Relaxed structures from a DFT study of these cases:
- N on Si's site with added H near the interface of SiO2 on Si(001) (model 3)
- N on Si's site near the interface of SiO2 on Si(001) (model 3)

They can include metastable forms and reference structures, such as a clean host or a free molecule. Learned potentials proposed many of the starting structures, and made any amorphous part.

A periodic cell (H7NO69Si132, charge -1, net moment 1 μB), relaxed in r2SCAN:
209
Lattice="10.8886 0 0 0 10.8886 0 0.5359 0.1607 30.0152" pbc="T T T"
O 2.778 8.226 0.164
O 8.29 2.737 0.261
Si 1.628 7.135 0.641
Si 4.375 4.142 0.671
Si 3.898 9.345 0.657
Si 1.262 1.33 0.755
Si 7.221 1.599 0.809
Si 7.416 7.431 0.815
Si 9.105 9.15 0.791
Si 9.403 3.802 0.865
Si 2.785 5.446 1.885
Si 2.797 0.066 1.996
Si 8.303 5.564 1.986
Si 0.05 8.241 1.996
Si 5.528 8.25 1.991
Si 5.653 2.815 2.089
Si 8.266 10.895 2.148
Si 10.889 2.641 2.217
Si 4.189 1.431 3.344
Si 4.158 6.812 3.322
Si 1.447 4.121 3.358
Si 6.953 4.234 3.418
Si 9.684 6.827 3.419
Si 1.401 9.608 3.367
Si 6.805 9.603 3.447
Si 9.577 1.33 3.591
Si 2.821 2.776 4.709
Si 2.749 8.189 4.676
Si 8.248 8.203 4.716
Si 5.485 0.088 4.771
Si 8.257 2.856 4.803
Si 0.127 5.466 4.788
Si 5.531 5.524 4.755
Si 0.094 10.872 4.85
Si 4.093 9.566 6.039
Si 1.457 1.414 6.102
Si 6.866 1.481 6.08
Si 4.172 4.143 6.085
Si 6.907 6.876 6.132
Si 9.643 4.171 6.207
Si 1.427 6.852 6.169
Si 9.582 9.518 6.159
Si 8.235 0.108 7.387
Si 5.47 8.245 7.385
Si 2.787 10.916 7.44
Si 10.994 2.738 7.493
Si 5.523 2.797 7.452
Si 2.843 5.492 7.474
Si 8.274 5.573 7.577
Si 10.879 8.161 7.587
Si 6.725 9.752 8.65
Si 9.627 1.341 8.836
Si 4.129 1.438 8.759
Si 1.491 4.097 8.812
Si 6.943 4.089 8.815
Si 4.24 6.846 8.829
Si 1.468 9.518 8.804
Si 9.556 6.879 9.163
H 7.555 8.899 9.518
Si 5.458 0.13 10.124
Si 2.841 2.749 10.175
Si 8.293 2.722 10.192
Si 11.045 5.399 10.207
Si 5.72 5.544 10.164
Si 2.845 8.177 10.175
Si 10.909 10.737 10.167
N 8.734 7.684 10.574
Si 7.327 6.883 11.423
Si 9.534 9.108 11.395
Si 1.494 1.262 11.486
Si 6.893 1.355 11.522
Si 4.326 4.102 11.507
Si 1.562 6.728 11.54
Si 4.231 9.565 11.496
Si 9.717 4.019 11.57
Si 5.748 8.205 12.677
Si 8.216 10.664 12.668
Si 11.013 8.021 12.848
Si 11.096 2.626 12.855
Si 2.98 5.405 12.882
Si 8.383 5.4 12.928
Si 2.878 10.88 12.921
Si 5.597 2.744 12.958
Si 9.629 1.151 13.955
Si 4.42 6.853 14.104
Si 1.486 9.385 14.115
Si 1.61 4.004 14.205
Si 6.915 9.487 14.239
Si 4.221 1.387 14.348
Si 7.007 4.103 14.322
Si 9.714 6.734 14.343
Si 8.423 2.559 15.417
Si 2.912 8.105 15.439
Si 10.918 10.674 15.363
Si 11.149 5.331 15.578
Si 5.823 5.716 15.629
Si 8.293 8.15 15.622
Si 5.605 10.876 15.641
Si 3.081 2.937 15.746
O 1.066 0.846 16.069
Si 10.12 3.57 16.705
Si 4.258 4.6 16.841
Si 1.845 6.521 16.847
Si 4.035 9.583 16.84
Si 7.303 1.115 16.881
Si 9.426 9.714 16.886
Si 0.84 1.968 17.212
O 2.36 2.556 17.232
Si 6.949 7.1 17.251
O 3.059 5.576 17.422
O 8.373 10.87 17.419
H 3.092 10.49 17.556
H 9.619 3.93 18.044
O 5.064 3.997 18.127
O 1.116 7.212 18.14
O 6.815 1.993 18.175
O 10.004 8.963 18.232
Si 5.398 8.509 18.358
O 0.336 1.188 18.543
Si 6.358 3.384 18.861
O 7.595 4.439 18.936
O 9.615 6.395 18.945
Si 10.663 7.647 18.921
Si 8.029 6.007 19.13
O 6 9.792 19.225
O 4.763 7.502 19.508
Si 10.943 1.203 20.127
O 5.883 3.071 20.361
O 11.094 8.088 20.422
O 9.353 1.144 20.5
O 0.692 2.564 20.692
O 7.765 6.322 20.725
Si 5.668 10.371 20.706
O 0.722 10.738 20.737
O 4.68 0.759 20.755
O 3.286 2.945 20.985
Si 4.568 7.643 21.113
Si 4.744 2.314 21.21
O 1.61 4.933 21.416
Si 10.956 9.393 21.368
O 7.055 10.859 21.355
O 3.046 7.239 21.484
O 4.935 9.172 21.528
Si 8.616 0.206 21.611
Si 1.817 3.313 21.566
O 9.37 9.661 21.605
O 5.529 6.65 21.943
Si 7.029 6.102 22.159
Si 2.342 6.052 22.329
O 6.996 4.543 22.622
O 5.226 2.507 22.748
O 0.787 9.133 22.783
O 8.77 0.897 23.058
O 1.59 2.785 23.074
O 3.488 5.237 23.131
O 1.347 6.672 23.435
O 7.698 6.955 23.369
Si 6.217 3.485 23.583
H 2.02 3.218 23.818
Si 0.658 8.037 23.96
O 10.01 7.716 24.256
O 7.236 2.548 24.412
Si 8.111 1.19 24.497
O 5.35 4.331 24.661
Si 3.94 5.11 24.668
Si 8.566 7.211 24.713
O 7.191 10.804 24.941
O 2.757 4.221 25.342
O 4.082 6.57 25.332
O 1.339 8.596 25.296
O 9.338 1.442 25.517
O 8.696 5.813 25.536
O 7.947 8.369 25.675
O 5.431 8.842 25.747
Si 6.879 9.564 25.95
H 2.793 10.584 25.868
O 0.753 2.718 26.172
Si 4.541 7.664 26.44
Si 2.115 9.422 26.453
Si 2.032 3.587 26.644
Si 10.153 2.246 26.652
O 9.335 3.611 26.992
Si 8.954 5.192 27.014
O 3.228 8.386 27.06
O 3.109 2.627 27.365
O 5.278 4.167 27.441
O 6.919 10.196 27.448
O 1.624 4.8 27.619
O 5.397 6.846 27.554
O 1.061 9.944 27.566
O 10.176 6.031 27.698
O 5.366 1.46 27.765
O 10.346 1.198 27.874
O 7.592 5.369 27.86
Si 4.56 2.832 28.047
Si 6.008 5.457 28.134
Si 6.138 0.241 28.526
Si 0.561 5.541 28.59
Si 11.015 10.784 28.595
O 9.899 9.789 29.224
O 1.35 6.745 29.319
O 5.075 10.2 29.321
H 7.654 7.355 29.396
O 7.192 0.94 29.521
O 4.405 3.134 29.628
O 10.88 4.46 29.635
O 5.738 5.379 29.733
H 2.32 2.471 29.813
O 0.983 0.384 29.866

A periodic cell (H7NO69Si132, charge -1, net moment 1 μB), relaxed in r2SCAN:
209
Lattice="10.8886 0 0 0 10.8886 0 0.5359 0.1607 30.0152" pbc="T T T"
O 2.814 8.185 0.171
O 8.323 2.69 0.265
Si 1.666 7.093 0.648
Si 4.424 4.109 0.681
Si 3.935 9.305 0.659
Si 1.303 1.292 0.774
Si 7.254 1.555 0.819
Si 7.471 7.382 0.83
Si 9.164 9.114 0.813
Si 9.433 3.762 0.862
Si 2.832 5.408 1.895
Si 2.847 0.024 2.017
Si 8.333 5.499 2.016
Si 0.117 8.203 2.028
Si 5.576 8.209 1.989
Si 5.692 2.769 2.112
Si 10.921 2.61 2.223
Si 8.307 10.856 2.163
Si 4.222 6.764 3.328
Si 4.249 1.371 3.383
Si 1.491 4.08 3.362
Si 9.728 6.772 3.413
Si 1.494 9.558 3.413
Si 7.007 4.139 3.478
Si 6.835 9.569 3.454
Si 9.623 1.292 3.601
Si 2.864 2.73 4.727
Si 2.868 8.143 4.748
Si 8.28 8.153 4.703
Si 5.575 0.059 4.842
Si 0.176 5.435 4.789
Si 5.569 5.462 4.772
Si 0.157 10.845 4.847
Si 8.276 2.718 4.904
Si 1.511 1.372 6.13
Si 4.219 4.079 6.114
Si 6.941 6.825 6.13
Si 4.243 9.522 6.147
Si 9.651 9.459 6.099
Si 9.685 4.128 6.186
Si 1.483 6.811 6.171
Si 6.985 1.279 6.286
Si 0.15 2.734 7.497
Si 5.58 2.721 7.467
Si 2.867 5.444 7.471
Si 8.309 5.523 7.545
Si 2.858 10.882 7.474
Si 5.636 8.182 7.551
Si 10.933 8.161 7.553
Si 8.469 10.664 7.715
H 9.575 9.671 8.646
Si 4.228 1.358 8.804
Si 1.497 4.104 8.832
Si 6.93 4.103 8.816
Si 4.219 6.814 8.834
Si 1.477 9.523 8.811
Si 9.664 1.413 8.877
Si 9.506 6.968 9.033
Si 7.056 9.358 9.081
Si 10.977 5.473 10.148
Si 10.924 10.79 10.145
Si 2.869 2.716 10.165
Si 8.275 2.765 10.204
Si 5.653 5.52 10.163
N 8.242 8.136 10.206
Si 2.845 8.187 10.177
Si 5.579 10.883 10.161
Si 7.13 7.008 11.34
Si 9.41 9.29 11.272
Si 1.476 1.308 11.485
Si 6.862 1.4 11.535
Si 4.267 4.111 11.51
Si 9.686 4.102 11.544
Si 1.494 6.765 11.505
Si 4.178 9.605 11.527
Si 10.867 8.074 12.723
Si 5.643 8.242 12.723
Si 8.191 10.756 12.698
Si 11.064 2.694 12.827
Si 8.335 5.545 12.821
Si 2.912 5.445 12.86
Si 2.828 10.94 12.93
Si 5.548 2.782 12.959
Si 9.598 1.245 13.961
Si 1.369 9.433 14.03
Si 4.327 6.887 14.117
Si 1.562 4.05 14.196
Si 6.968 4.208 14.244
Si 6.872 9.535 14.227
Si 9.656 6.802 14.306
Si 4.184 1.421 14.361
Si 10.87 10.737 15.344
Si 8.361 2.656 15.389
Si 2.801 8.163 15.396
Si 11.088 5.383 15.547
Si 5.769 5.761 15.611
Si 8.247 8.205 15.614
Si 5.558 10.903 15.645
Si 3.035 2.983 15.74
O 1.047 0.862 16.076
Si 10.074 3.617 16.688
Si 4.21 4.648 16.832
Si 1.782 6.574 16.816
Si 3.963 9.608 16.82
Si 7.25 1.178 16.853
Si 9.38 9.776 16.869
Si 0.796 2.004 17.197
O 2.307 2.611 17.225
Si 6.9 7.142 17.228
O 3.009 5.64 17.384
O 8.341 10.952 17.39
H 3.049 10.527 17.557
H 9.603 3.978 18.039
O 6.75 2.046 18.149
O 4.999 4.055 18.135
O 1.063 7.262 18.114
O 9.958 9.025 18.219
Si 5.34 8.53 18.339
O 11.178 1.238 18.534
Si 6.303 3.432 18.847
O 7.546 4.482 18.905
O 9.565 6.449 18.912
Si 10.614 7.698 18.895
Si 7.984 6.048 19.108
O 5.941 9.822 19.195
O 4.747 7.515 19.505
Si 10.913 1.233 20.12
O 5.849 3.109 20.352
O 11.06 8.118 20.398
O 9.326 1.171 20.501
O 4.66 0.784 20.749
O 0.669 2.588 20.693
O 7.742 6.34 20.711
Si 5.64 10.391 20.686
O 0.696 10.764 20.718
O 3.263 2.96 21.006
Si 4.562 7.657 21.112
Si 4.728 2.336 21.21
O 7.037 10.868 21.326
O 1.593 4.949 21.425
Si 10.936 9.418 21.352
O 3.043 7.246 21.486
O 4.918 9.192 21.516
Si 8.592 0.223 21.604
Si 1.791 3.329 21.575
O 9.352 9.682 21.602
O 5.527 6.676 21.954
Si 7.026 6.114 22.154
Si 2.337 6.062 22.333
O 6.994 4.553 22.616
O 5.23 2.515 22.744
O 0.782 9.148 22.758
O 8.741 0.903 23.055
O 1.551 2.8 23.081
O 3.479 5.241 23.136
O 1.347 6.691 23.438
O 7.722 6.953 23.359
Si 6.22 3.492 23.58
H 2 3.215 23.825
Si 0.667 8.065 23.948
O 10.023 7.748 24.265
O 7.232 2.554 24.419
Si 8.101 1.19 24.503
O 5.355 4.339 24.658
Si 3.938 5.103 24.67
Si 8.585 7.212 24.706
O 7.184 10.803 24.95
O 2.77 4.192 25.343
O 4.074 6.558 25.346
O 1.372 8.637 25.266
O 9.338 1.435 25.516
O 8.733 5.813 25.527
O 7.947 8.359 25.669
O 5.434 8.828 25.763
H 2.84 10.592 25.904
Si 6.883 9.552 25.951
O 0.772 2.684 26.186
Si 4.543 7.647 26.453
Si 2.138 9.427 26.453
Si 2.05 3.56 26.65
Si 10.163 2.227 26.655
O 9.357 3.603 26.985
Si 8.978 5.186 27.005
O 3.228 8.37 27.067
O 3.132 2.61 27.379
O 5.302 4.143 27.443
O 6.942 10.173 27.452
O 1.641 4.779 27.616
O 5.397 6.823 27.566
O 1.067 9.935 27.555
O 10.197 6.017 27.704
O 5.39 1.433 27.768
O 7.61 5.365 27.838
O 10.343 1.175 27.879
Si 4.589 2.808 28.053
Si 6.029 5.436 28.133
Si 6.159 0.213 28.531
Si 0.581 5.515 28.592
Si 11.035 10.77 28.599
O 9.94 9.762 29.248
O 1.373 6.711 29.334
O 5.097 10.167 29.319
H 7.731 7.312 29.406
O 7.213 0.904 29.532
O 4.455 3.102 29.637
O 10.897 4.425 29.626
O 5.782 5.347 29.736
O 1.026 0.375 29.851
H 2.388 2.443 29.858

A periodic cell (H7NO69Si132, charge -1, net moment 1 μB), relaxed in r2SCAN:
209
Lattice="10.8886 0 0 0 10.8886 0 0.5359 0.1607 30.0152" pbc="T T T"
O 2.854 8.232 0.157
O 8.357 2.749 0.256
Si 1.697 7.141 0.62
Si 3.974 9.352 0.645
Si 1.332 1.342 0.732
Si 4.449 4.151 0.655
Si 7.291 1.604 0.794
Si 7.509 7.435 0.805
Si 9.202 9.158 0.791
Si 9.466 3.822 0.854
Si 2.865 5.458 1.868
Si 2.881 0.083 1.982
Si 8.373 5.57 2.002
Si 0.156 8.257 2.005
Si 5.624 8.261 1.972
Si 8.354 0.02 2.134
Si 5.729 2.819 2.082
Si 0.084 2.67 2.192
Si 1.534 4.136 3.346
Si 4.268 6.81 3.292
Si 4.277 1.434 3.353
Si 7.031 4.215 3.434
Si 9.77 6.845 3.407
Si 1.533 9.618 3.383
Si 6.895 9.62 3.436
Si 9.676 1.347 3.562
Si 2.906 2.79 4.717
Si 2.941 8.217 4.695
Si 8.328 8.217 4.721
Si 0.21 0.025 4.821
Si 5.602 0.106 4.793
Si 8.355 2.832 4.824
Si 0.228 5.501 4.768
Si 5.594 5.509 4.751
Si 1.559 1.431 6.117
Si 6.974 1.461 6.148
Si 4.249 4.137 6.12
Si 1.586 6.875 6.106
Si 6.965 6.861 6.104
Si 4.302 9.572 6.129
Si 9.702 9.566 6.106
Si 9.736 4.204 6.17
Si 2.923 0.052 7.447
Si 0.181 8.214 7.444
Si 8.361 0.07 7.453
Si 0.2 2.801 7.474
Si 5.617 2.805 7.502
Si 2.92 5.515 7.497
Si 8.347 5.583 7.522
Si 5.7 8.24 7.529
Si 4.296 1.371 8.817
Si 9.702 1.444 8.815
Si 1.507 4.179 8.843
Si 1.556 9.569 8.783
Si 6.995 4.17 8.859
Si 4.301 6.873 8.873
Si 9.565 7.131 8.885
Si 7.259 9.46 8.889
N 8.616 8.494 9.624
Si 0.284 0.139 10.085
Si 2.964 2.816 10.139
Si 10.915 5.54 10.123
Si 5.661 10.825 10.12
Si 8.294 2.736 10.209
Si 2.846 8.19 10.192
Si 5.729 5.585 10.255
H 10.373 10.219 11.057
Si 8.692 8.556 11.407
Si 1.618 1.447 11.482
Si 6.861 1.356 11.531
Si 9.661 4.109 11.549
Si 4.314 4.155 11.537
Si 1.462 6.754 11.502
Si 4.213 9.574 11.525
Si 7.028 6.874 11.816
Si 8.091 10.589 12.648
Si 10.717 7.959 12.681
Si 11.025 2.662 12.808
Si 2.854 5.407 12.871
Si 5.459 8.18 12.927
Si 2.806 10.886 12.906
Si 5.52 2.72 12.962
Si 8.285 5.329 13.033
Si 9.547 1.118 13.879
Si 1.257 9.361 13.965
Si 1.508 4 14.207
Si 4.165 6.821 14.25
Si 6.793 9.496 14.302
Si 4.146 1.361 14.361
Si 6.907 4.034 14.378
Si 9.627 6.701 14.376
Si 10.809 10.671 15.317
Si 8.333 2.472 15.403
Si 2.635 8.118 15.456
Si 11.051 5.296 15.615
Si 8.2 8.134 15.634
Si 3.001 2.933 15.725
Si 5.715 5.69 15.656
Si 5.487 10.864 15.71
O 1.004 0.782 16.047
Si 10.023 3.495 16.688
Si 3.855 9.563 16.842
Si 7.224 1.068 16.915
Si 4.17 4.573 16.87
Si 1.723 6.491 16.898
Si 9.35 9.691 16.881
Si 0.77 1.914 17.18
O 2.277 2.528 17.202
Si 6.84 7.1 17.247
O 2.981 5.576 17.428
O 8.29 10.821 17.457
H 2.98 10.481 17.625
H 9.512 3.832 18.032
O 6.769 1.986 18.194
O 4.949 3.936 18.16
O 1.045 7.135 18.236
O 9.983 8.951 18.211
Si 5.268 8.492 18.339
O 11.186 1.149 18.53
Si 6.278 3.367 18.871
O 7.494 4.447 18.919
O 9.511 6.394 18.929
Si 10.578 7.628 18.944
Si 7.928 6.012 19.117
O 5.86 9.797 19.188
O 4.702 7.476 19.518
Si 10.912 1.178 20.112
O 5.841 3.057 20.385
O 9.321 1.126 20.478
O 10.98 8.072 20.453
O 0.668 2.538 20.678
O 7.693 6.326 20.718
Si 5.611 10.355 20.692
O 0.687 10.715 20.731
O 4.635 0.748 20.799
O 3.253 2.934 21.037
Si 4.524 7.626 21.123
Si 4.713 2.303 21.247
O 7.028 10.819 21.295
O 1.565 4.916 21.419
Si 10.915 9.388 21.389
O 2.999 7.23 21.494
O 4.903 9.153 21.531
Si 8.572 0.215 21.6
Si 1.768 3.296 21.575
O 9.346 9.685 21.682
O 5.48 6.636 21.966
Si 6.987 6.096 22.161
Si 2.303 6.033 22.328
O 6.983 4.534 22.62
O 5.218 2.495 22.78
O 0.8 9.122 22.777
O 8.689 0.968 23.019
O 1.509 2.781 23.084
O 3.459 5.223 23.121
O 1.318 6.648 23.448
O 7.669 6.948 23.365
Si 6.208 3.489 23.597
H 1.962 3.204 23.821
Si 0.65 8.029 23.954
O 9.992 7.738 24.219
Si 8.104 1.218 24.495
O 7.217 2.572 24.464
O 5.347 4.361 24.657
Si 3.931 5.125 24.652
Si 8.562 7.21 24.691
O 7.213 10.812 24.938
O 2.767 4.225 25.34
O 4.077 6.59 25.309
O 1.324 8.573 25.302
O 9.363 1.463 25.485
O 8.73 5.813 25.511
O 7.951 8.359 25.668
O 5.445 8.86 25.745
H 2.811 10.56 25.796
Si 6.902 9.567 25.94
O 0.789 2.711 26.188
Si 4.556 7.671 26.421
Si 2.133 9.419 26.421
Si 10.177 2.25 26.636
Si 2.07 3.585 26.648
O 9.369 3.621 26.979
Si 8.998 5.205 26.99
O 3.245 8.392 27.046
O 3.162 2.635 27.361
O 5.337 4.169 27.427
O 6.971 10.196 27.438
O 5.418 6.846 27.527
O 1.108 9.977 27.543
O 1.677 4.803 27.624
O 10.229 6.043 27.665
O 5.423 1.464 27.75
O 7.64 5.399 27.839
O 10.353 1.195 27.859
Si 4.619 2.838 28.034
Si 6.055 5.469 28.109
Si 6.2 0.25 28.512
Si 0.61 5.563 28.57
Si 11.06 10.802 28.578
O 9.97 9.785 29.22
O 1.399 6.768 29.304
O 5.139 10.21 29.309
H 7.77 7.357 29.382
O 7.258 0.95 29.504
O 4.481 3.137 29.619
O 10.92 4.491 29.617
O 5.799 5.393 29.712
O 1.03 0.413 29.845
H 2.402 2.473 29.787

A periodic cell (H7NO69Si132), relaxed in r2SCAN:
209
Lattice="10.8886 0 0 0 10.8886 0 0.5359 0.1607 30.0152" pbc="T T T"
O 2.836 8.213 0.162
O 8.337 2.732 0.258
Si 4.431 4.133 0.65
Si 1.68 7.123 0.618
Si 3.956 9.335 0.637
Si 1.313 1.317 0.729
Si 7.272 1.586 0.79
Si 9.451 3.802 0.844
Si 7.49 7.417 0.797
Si 9.182 9.142 0.787
Si 2.844 5.437 1.867
Si 2.86 0.06 1.98
Si 8.353 5.549 1.99
Si 0.136 8.236 2.003
Si 5.603 8.239 1.963
Si 5.706 2.797 2.079
Si 8.331 10.89 2.134
Si 0.064 2.647 2.188
Si 4.252 1.409 3.347
Si 1.509 4.112 3.34
Si 4.247 6.79 3.286
Si 7.01 4.196 3.423
Si 9.747 6.82 3.399
Si 1.512 9.598 3.383
Si 6.869 9.597 3.428
Si 9.657 1.326 3.562
Si 2.881 2.765 4.709
Si 5.574 5.488 4.746
Si 2.919 8.191 4.692
Si 8.308 8.197 4.709
Si 5.565 0.071 4.787
Si 8.33 2.814 4.817
Si 0.192 5.468 4.763
Si 0.186 10.89 4.827
Si 1.537 1.41 6.117
Si 6.929 1.446 6.121
Si 4.225 4.113 6.106
Si 1.565 6.833 6.086
Si 6.951 6.846 6.093
Si 4.266 9.546 6.142
Si 9.671 9.535 6.108
Si 9.707 4.173 6.184
Si 8.314 0.066 7.435
Si 0.167 8.164 7.437
Si 0.166 2.76 7.486
Si 5.584 2.775 7.487
Si 2.891 5.484 7.483
Si 8.286 5.548 7.533
Si 5.664 8.179 7.536
Si 2.878 10.908 7.461
Si 4.259 1.352 8.808
Si 9.682 1.394 8.837
Si 1.488 4.142 8.833
Si 1.501 9.55 8.808
Si 6.938 4.131 8.857
Si 4.263 6.817 8.872
Si 9.576 7.016 8.905
Si 7.141 9.492 8.888
H 9.447 9.328 8.963
N 8.845 8.732 9.554
Si 2.881 2.734 10.174
Si 8.295 2.744 10.198
Si 10.952 5.506 10.191
Si 2.853 8.19 10.182
Si 5.627 10.864 10.187
Si 11.028 10.887 10.199
Si 5.639 5.493 10.261
Si 9.491 9.365 11.276
Si 1.527 1.356 11.52
Si 4.248 4.089 11.541
Si 1.51 6.768 11.523
Si 7.092 6.906 11.462
Si 4.216 9.555 11.547
Si 6.874 1.407 11.552
Si 9.653 4.102 11.572
Si 10.852 8.037 12.736
Si 8.163 10.733 12.71
Si 11.042 2.69 12.849
Si 5.595 8.134 12.793
Si 2.891 5.421 12.898
Si 8.245 5.447 12.91
Si 2.839 10.898 12.938
Si 5.534 2.755 12.992
Si 9.579 1.216 13.977
Si 1.35 9.403 14.046
Si 1.538 4.03 14.228
Si 4.264 6.86 14.199
Si 6.848 9.48 14.232
Si 6.944 4.126 14.341
Si 9.619 6.75 14.31
Si 4.177 1.382 14.381
Si 10.852 10.711 15.359
Si 8.348 2.584 15.451
Si 2.744 8.137 15.46
Si 11.061 5.36 15.579
Si 8.238 8.17 15.626
Si 5.743 5.727 15.658
Si 5.553 10.862 15.662
Si 3.027 2.952 15.754
O 1.034 0.845 16.067
Si 10.062 3.581 16.717
Si 3.94 9.59 16.842
Si 7.241 1.113 16.904
Si 4.192 4.609 16.873
Si 1.752 6.536 16.873
Si 9.375 9.729 16.895
Si 0.791 1.97 17.209
O 2.304 2.571 17.234
Si 6.885 7.121 17.247
O 2.983 5.594 17.413
O 8.32 10.876 17.435
H 3.05 10.536 17.572
H 9.591 3.937 18.069
O 6.737 1.998 18.183
O 4.971 3.99 18.165
O 1.055 7.194 18.19
O 9.97 8.975 18.228
Si 5.326 8.516 18.356
O 11.173 1.189 18.533
Si 6.288 3.389 18.875
O 7.522 4.451 18.902
O 9.543 6.409 18.929
Si 10.596 7.653 18.942
Si 7.962 6.014 19.12
O 5.917 9.814 19.202
O 4.738 7.494 19.514
Si 10.912 1.204 20.123
O 5.852 3.081 20.385
O 11.017 8.089 20.443
O 9.324 1.149 20.494
O 0.676 2.562 20.677
O 7.713 6.318 20.714
Si 5.63 10.376 20.703
O 0.692 10.735 20.724
O 4.649 0.766 20.779
O 3.262 2.949 21.025
Si 4.545 7.64 21.122
Si 4.721 2.318 21.241
O 7.034 10.848 21.327
O 1.579 4.933 21.42
Si 10.927 9.404 21.383
O 3.022 7.237 21.482
O 4.912 9.171 21.526
Si 8.585 0.223 21.613
Si 1.781 3.313 21.575
O 9.351 9.686 21.653
O 5.505 6.655 21.963
Si 7.005 6.099 22.162
Si 2.321 6.048 22.326
O 6.987 4.54 22.625
O 5.223 2.502 22.775
O 0.795 9.14 22.778
O 8.722 0.947 23.044
O 1.526 2.79 23.08
O 3.473 5.234 23.123
O 1.34 6.671 23.443
O 7.699 6.951 23.358
Si 6.213 3.489 23.599
H 1.976 3.209 23.82
Si 0.662 8.045 23.955
O 10.011 7.737 24.246
Si 8.103 1.208 24.503
O 7.223 2.565 24.455
O 5.35 4.354 24.664
Si 3.934 5.118 24.656
Si 8.575 7.209 24.695
O 7.199 10.807 24.941
O 2.764 4.214 25.334
O 4.072 6.577 25.328
O 1.347 8.599 25.293
O 9.347 1.445 25.513
O 8.725 5.81 25.517
O 7.95 8.356 25.667
O 5.44 8.847 25.75
H 2.826 10.579 25.846
Si 6.895 9.558 25.937
O 0.778 2.702 26.186
Si 4.55 7.663 26.432
Si 2.14 9.425 26.434
Si 10.169 2.242 26.647
Si 2.06 3.576 26.639
O 9.363 3.614 26.992
Si 8.986 5.197 26.994
O 3.242 8.387 27.062
O 3.147 2.625 27.361
O 5.323 4.161 27.435
O 6.96 10.182 27.441
O 5.41 6.841 27.545
O 1.665 4.793 27.618
O 1.097 9.961 27.556
O 10.212 6.035 27.681
O 5.411 1.455 27.755
O 7.629 5.387 27.847
O 10.355 1.195 27.879
Si 4.603 2.827 28.031
Si 6.044 5.459 28.113
Si 6.184 0.235 28.506
Si 0.598 5.545 28.566
Si 11.046 10.786 28.581
O 9.948 9.772 29.222
O 1.384 6.748 29.309
O 5.121 10.198 29.309
H 7.75 7.341 29.376
O 7.239 0.927 29.511
O 4.459 3.12 29.621
O 10.918 4.471 29.622
O 5.788 5.376 29.722
H 2.382 2.444 29.781
O 1.006 0.378 29.868
